Computed values

BaGdO2 (R-3m) by PBEsol -> polycrystalline P-wave velocity 4.925 km/s, transverse elastic wave velocity in the polycrystal 2.852 km/s, Θ_D (elastic) 367.9 K
CaPtGa2 (Cmcm), (001) surface, 10.4 Å film by r²SCAN -> density of states N(E) averaged over approximately E_F ± 0.2 eV 0.429 states/eV per atom
SrRuFeO6 (P312) by r²SCAN -> max. atomic spin moment m_s 2.494 μ_B
bismuth oxytelluride (Bi2O2Te) (I4/mmm, no. 139) by HSE06 -> calculated largest spacing between adjacent energy levels near the Fermi level 0.296 eV, calculated HOMO-LUMO gap 0.296 eV
Co5Al3 (Cmmm, no. 65) by PBEsol -> density of states N(E) averaged over approximately E_F ± 0.4 eV 0.893 states/eV per atom, degree of spin polarisation around E_F -38.67 %, max. atomic spin moment m_s 1.561 μ_B, spin-orbit-induced magnetic anisotropy energy (positive for an easy axis) 0.025 meV per atom, K_u 0.362 MJ/m³, orbital moment m_orb of the most strongly magnetic element 0.039 μ_B
Au12CuIn3 (P4/mmm, no. 123), neutral Au vacancy defect (site 2 of 5), periodic cell with 32 atoms by r²SCAN -> mean outward displacement of first-shell atoms from the defect site -0.036 Å, max. displacement of host atoms 0.072 Å
CoNiCu3Al5 (P4mm, no. 99), Cd incorporated on the Al sublattice (site 5 of 5), substitution level 1/20 by PBEsol -> substitutional energy 1.03 eV
Cu2PdGeSe4 (I-42m, no. 121), P incorporated on the Se sublattice, substitution level 1/16 by PBEsol -> substitutional energy 0.32 eV
thortveitite-type scandium pyrogermanate, Sn incorporated on the Ge sublattice, substitution level 1/6 by HSE06 -> calculated largest spacing between adjacent energy levels near the Fermi level 5.886 eV, calculated HOMO-LUMO gap 5.886 eV
Ag3In (P6_3/mmc, no. 194) by WC -> density of states N(E) averaged over approximately E_F ± 0.2 eV 0.309 states/eV per atom
NiBi2F8, Hf substituting for Bi in a sheet, 1 in 6 by PBEsol (remark: not the ground state) -> net spin magnetisation per cell 5 μ_B, max. atomic spin moment m_s 1.469 μ_B
AgCu3, (110) thin film, film thickness ~8 Å, {100}-oriented with respect to the parent cubic axes, Pt in place of the outermost Ag by r²SCAN (remark: doubtful) -> density of states N(E) averaged over approximately E_F ± 0.2 eV 0.269 states/eV per atom
cadmium(II) bromide (CdBr2) (R-3m, no. 166), two-dimensional crystal, 1-layer by HSE06+D3 -> cleavage energy E_cl 0.14 J/m²
arsenic monosulfide (AsS) (C2/m, no. 12) by rVV10 -> density of states N(E) averaged over approximately E_F ± 0.4 eV 0.128 states/eV per atom, G_VRH 10.12 GPa, E_VRH 26.62 GPa, ν_VRH 0.316
Ti2NbRh3 (P4/mmm, no. 123), neutral Rh antisite on the Ti site, periodic cell with 24 atoms by optB86b-vdW -> density of states N(E) averaged over approximately E_F ± 0.4 eV 0.868 states/eV per atom
CrNi5 (P-62m, no. 189), (10-10) surface, 14.7 Å thick by HSE06 -> density of states N(E) averaged over approximately E_F ± 0.2 eV 0.237 states/eV per atom, degree of spin polarisation around E_F -12.63 %, max. atomic spin moment m_s 3.252 μ_B
Sc3RhCu2, (10-10) film, about 8 Å thick ({211} on the underlying cubic axes) by r²SCAN -> work function Φ 3.43 eV
ordered Rb0.5K0.5TlCl2 (P2/m, no. 10) by HSE06 -> calculated largest spacing between adjacent energy levels near the Fermi level 4.579 eV, calculated HOMO-LUMO gap 4.579 eV
SrCu2Se2 (P-3m1, no. 164), (11-20) surface, 8.2 Å thick by r²SCAN -> calculated smallest direct gap 1.261 eV
Ta3W2Ru (P4/mmm), (110) surface, 9.0 Å film by HSEsol -> calculated bandgap 0.00 eV
Zr2CuP (Amm2, no. 38), Pd incorporated on the Cu sublattice, substitution level 1/7 by HSE06 -> substitutional energy -0.66 eV
Mg2Pt6B (Fm-3m, no. 225), neutral Mg antisite on the Pt site, periodic cell with 36 atoms by PBEsol -> density of states N(E) averaged over approximately E_F ± 0.4 eV 0.335 states/eV per atom
TaMoRu5Co (I4mm) by BEEF-vdW -> density of states N(E) averaged over approximately E_F ± 0.4 eV 1.049 states/eV per atom
TiTaAl4 (Cmcm, no. 63), (010) surface, 6.1 Å thick by HSE06 -> density of states N(E) averaged over approximately E_F ± 0.2 eV 0.359 states/eV per atom